beta-Si3N4 (P63/m), +3.6% uniaxial strain along [1-100], other dimensions held by DFT (PBE) => mean nearest-neighbor separation 1.763 Å, minimum distance from N to its nearest neighbors 1.760 Å, longest N–neighbour distance in the first coordination sphere 1.784 Å
tetragonal Mn₂FeNi (P4/mmm), (100) biaxial strain, ε∥ = +1.5%, ε⊥ = 0 by DFT (PBEsol) (remark: doubtful) => mean nearest-neighbor separation 2.439 Å, minimum distance from Mn to its nearest neighbors 2.439 Å, longest Mn–neighbour distance in the first coordination sphere 2.484 Å
HfNbSe₄, two-dimensional (2D) nanosheet, fixed HfVSe₄ cell by DFT (PBEsol) => mean nearest-neighbor separation 2.602 Å, vertical distance between the top and bottom atoms 3.308 Å, average distance from the Nb site to its 6 nearest neighbors 2.596 Å
SrHfP6 (Cm), on the lattice of SrHfAs6 by DFT (PBE) => mean nearest-neighbor separation 2.384 Å, average P-site bond length (first coordination sphere) 2.699 Å
Ba2CaTeO6 (I4/m) by DFT (PBEsol) (remark: doubtful) => mean nearest-neighbor separation 2.151 Å, unit cell dimension c 8.399 Å, average distance from the Te site to its 6 nearest neighbors 1.939 Å
rhombohedral MgCdSn₂O₆ (R3), (101̄0) biaxial strain, ε∥ = +1.5%, ε⊥ = 0 by DFT (PBEsol) => mean nearest-neighbor separation 2.087 Å, minimum distance from Sn to its nearest neighbors 2.061 Å, longest Sn–neighbour distance in the first coordination sphere 2.148 Å
cubic PtAsCu₆ (Fm3̄m), fixed PdPtCu₆ cell by DFT (PBE) => mean nearest-neighbor separation 2.633 Å, average distance from the As site to its 12 nearest neighbors 2.633 Å
Mn5SbO12 (C2/m), +3.6% biaxial strain in the (001) plane, other dimensions held by PBE+D3(BJ) => mean nearest-neighbor separation 1.973 Å, minimum distance from O to its nearest neighbors 1.962 Å, longest O–neighbour distance in the first coordination sphere 2.073 Å
MoVS2Se2 (P3m1), +2.4% biaxial strain in the (0001) plane, other dimensions held by PBE+D3(BJ) => mean nearest-neighbor separation 2.434 Å, minimum distance from Mo to its nearest neighbors 2.420 Å, longest Mo–neighbour distance in the first coordination sphere 2.541 Å
orthorhombic MoPt₂ (Immm), shear strain of +3% between the [001] and [010] directions by DFT (PBEsol) => mean nearest-neighbor separation 2.708 Å, minimum distance from Mo to its nearest neighbors 2.722 Å, longest Mo–neighbour distance in the first coordination sphere 2.781 Å
stannite CZTSe, (100) biaxial strain, ε∥ = +1.5%, ε⊥ = 0 by DFT (PBEsol) => mean nearest-neighbor separation 2.444 Å, minimum distance from Sn to its nearest neighbors 2.612 Å, longest Sn–neighbour distance in the first coordination sphere 2.612 Å
β-zirconium molybdate, (010) biaxial strain, ε∥ = +3%, ε⊥ = 0 by DFT (PBE) => mean nearest-neighbor separation 1.846 Å, minimum distance from O to its nearest neighbors 1.682 Å, longest O–neighbour distance in the first coordination sphere 2.501 Å
tetragonal ordered Hf₀.₈Zr₀.₂N (I4/m), (001) biaxial strain, ε∥ = +1.6%, ε⊥ = 0 by r2SCAN meta-GGA => mean nearest-neighbor separation 2.264 Å, minimum distance from N to its nearest neighbors 2.264 Å, longest N–neighbour distance in the first coordination sphere 2.353 Å
NbSiC2 (P3m1), on the lattice of TiSiC2 by DFT (PBE) => mean nearest-neighbor separation 1.940 Å, average distance from the Nb site to its 4 nearest neighbors 2.043 Å
GeSSe, two-dimensional (2D) nanosheet, ε_biax = +2% in plane by DFT (PBE) => mean nearest-neighbor separation 2.517 Å, vertical distance between the top and bottom atoms 2.873 Å, minimum distance from Ge to its nearest neighbors 2.490 Å, longest Ge–neighbour distance in the first coordination sphere 2.571 Å
3R-molybdenum diselenide, (0001) biaxial strain, ε∥ = +2%, ε⊥ = 0 by PBE+D3(BJ) => mean nearest-neighbor separation 2.543 Å, minimum distance from Mo to its nearest neighbors 2.543 Å, longest Mo–neighbour distance in the first coordination sphere 2.544 Å